Simulation summary

The reaction Ru(chd)(CO)3 → Ru(chd)(CO)2* + CO* (Ru(chd)(CO)3 = tricarbonyl(1,3-cyclohexadiene)ruthenium) at a full inhibitor layer of ethanol (bound by EtOH → C2H5O* + ½ H2; 5.7 per nm²) on bare Ru(0001) surface (lateral cell area 1.57 nm², under 10 Pa of gas) was studied in transition-state theory on r²SCAN+rVV10 (remark: not checked against measurements; a spectator ligand has slipped on or left its metal; from a constrained structure, not a true saddle; the inhibitors move aside, over an unknown barrier; the top may be a constrained point on the way into the layer; with estimated vibrations), where its log10 of the backward rate constant (s⁻¹) at 250 °C equals -9.8.
The reaction [C4H9S]* + Hf(MeCp)2Me2 → Me* + [C4H9S]Hf(MeCp)2Me (Hf(MeCp)2Me2 = dimethylbis(methylcyclopentadienyl)hafnium) at a full inhibitor layer of butanethiol (bound by BuSH + OH* → C4H9S* + H2O; 3.3 per nm²) on amorphous HfO2 with 6.7 OH per 100 Å² of surface (lateral cell area 1.19 nm², under 10 Pa of gas) was studied in transition-state theory on ωB97M-V//r²SCAN+rVV10 (remark: not checked against measurements; an unconfirmed saddle; in the adsorbed product the ligand only bridges to the surface; one patch of a glass that a learned potential made; with estimated vibrations), where its log10 of the backward rate constant (s⁻¹) at 250 °C equals 11.7.
Within transition-state theory on r²SCAN+rVV10, the reaction C2H5S* → C2H5* + S* at a full inhibitor layer of diethyl sulfide (bound by Et2S → C2H5S* + C2H5*; 2.7 per nm²) on bare W(110) surface (1.48 nm² supercell) (remark: this method missed its lab check on layers' densities and losses; the products may lie far above their lowest places) is found to have a log10 of the backward rate constant (s⁻¹) at 250 °C of 2.7.
Within transition-state theory on r²SCAN+rVV10, the reaction O-H* + WF6 → O-WF5* + HF at a full inhibitor layer of bis(dimethylamino)dimethylsilane (bound by SiMe2(NMe2)2 + H* → SiC4H12N* + C2H7N; 1.8 per nm²), less one molecule per cell, on amorphous Al2O3 with 7.2 OH per 100 Å² of surface (lateral cell area 1.11 nm², under 10 Pa of gas) (remark: not checked against measurements; one patch of a glass that a learned potential made; other bonds change too; the slab has a lower form; with estimated vibrations) is found to have a log10 of the backward rate constant (s⁻¹) at 400 °C of 1.2, a −kB d ln k_des/d(1/T) of the gaseous product at 400 °C of 0.72 eV, a log10(A_des / s⁻¹) for the gaseous product at 400 °C of 15.7 and a log10 k_des (k_des in s⁻¹) for the gaseous product at 400 °C of 10.4.
Within transition-state theory on rev-vdW-DF2//r²SCAN+rVV10, the reaction RuO4 → RuO3* + O* at a full inhibitor layer of trimethoxy(phenyl)silane (bound by SiPh(OMe)3 → SiC8H11O2* + CH3O*; 1.1 per nm²), less one molecule per cell, on clean TiN (100) facet (lateral cell area 1.78 nm², under 10 Pa of gas) (remark: not checked against measurements; an unconfirmed saddle; other bonds change too; with estimated vibrations) is found to have a log10 of the backward rate constant (s⁻¹) at 250 °C of -4.8 and a log10 of the reactive sticking probability at 250 °C of 0.0.
The reaction C2H3O* → CH3* + CO* at a full inhibitor layer of acetic acid (bound by AcOH → C2H3O* + O* + ½ H2; 3.9 per nm²) on bare Mo(110) (1.54 nm² cell) was studied in transition-state theory on r²SCAN+rVV10 (remark: this method missed its lab check on layers' densities and losses; the products may lie far above their lowest places), where its log10 of the backward rate constant (s⁻¹) at 250 °C equals 9.7.
Within transition-state theory on ωB97M-V//r²SCAN+rVV10, the reaction N-H* + MoO2Cl2 → N-MoO2Cl* + HCl at a full inhibitor layer of benzenethiol (bound by PhSH + NH2* → C6H5S* + NH3; 3.4 per nm²), less one molecule per cell, on amorphous Si3N4 with 4.3 NH2 and 4.3 NH per 100 Å² of surface (lateral cell area 1.16 nm², under 10 Pa of gas) (remark: not checked against measurements; its edge-sharing tetrahedra may be unusually reactive; one patch of a glass that a learned potential made; other bonds change too; the slab has a lower form; with estimated vibrations) is found to have a log10 of the backward rate constant (s⁻¹) at 400 °C of 5.1, a −kB d ln k_des/d(1/T) of the gaseous product at 400 °C of 0.66 eV and a log10 k_des (k_des in s⁻¹) for the gaseous product at 400 °C of 10.1.
Within transition-state theory on r²SCAN+rVV10, the reaction HfCp(NMe2)3 → C11H22HfN3* + H* (by C-H scission; HfCp(NMe2)3 = (cyclopentadienyl)tris(dimethylamido)hafnium) at a full inhibitor layer of aniline (bound by aniline → C6H6N* + ½ H2; 5.4 per nm²), less one molecule per cell, on bare Cu(111) surface (lateral cell area 1.48 nm², under 10 Pa of gas) (remark: not checked against measurements; a product has no bond to the surface, and might desorb; an unconfirmed saddle; with estimated vibrations) is found to have a log10 of the backward rate constant (s⁻¹) at 250 °C of -2.6.